DFT results

According to r2SCAN meta-GGA, a Ga atom (bonded to 4 O; 3.68 Å from the defect) at interstitial H (charge +1; as a hydroxyl; nearest metals Ga at 2.4 Å, Ga at 2.6 Å, Zn at 2.6 Å, Ga at 2.6 Å and Zn at 3.2 Å) in non-crystalline Ga-Zn oxide of metal composition Ga:Zn = 2:1 (remark: such values missed their lab check; a learned potential made the glass) has a ⁷¹Ga C_Q of 12.3 MHz and an electric field gradient asymmetry parameter of 0.66.

At the HSE06 on r²SCAN geometries level, a Ga atom (bonded to 5 O; 3.89 Å from the defect) at interstitial H (charge -1; as H on metal; nearest metals Ga at 1.6 Å, Ga at 2.0 Å, Ga at 3.1 Å, Ga at 3.6 Å and Ga at 3.6 Å) in amorphous-phase Ga2O3 (remark: such values missed their lab check; a learned potential made the glass; usually not the lowest form at this charge) shows a ⁷¹Ga C_Q of -30.6 MHz.